Computed values

r²SCAN+rVV10 gives the band of the antisymmetric Hf-Cl stretch of Cl bonded to Hf (one mode per cell) at the reacting site after the step S-H* + HfCl4 → S-HfCl3* + HCl on H2S-covered zinc-blende ZnS(110) (one molecule per topmost Zn, degree of dissociation into SH and H equal to 1/3) (1.2 nm² surface cell) (remark: the product may have lower forms) a mean length of the bonds involved in the stretch of 2.349 Å and a Cartesian spring constant between the bonded atoms along the internuclear axis of 11.4 eV/Å².